Zr8TaW (space group P-1, triclinic) by vdW-DF3-opt1 (remark: doubtful: the cell and its end members may not have kept one structure) → energy of mixing from Zr4W and Zr4Ta in the I4/m structure -2.222 meV/atom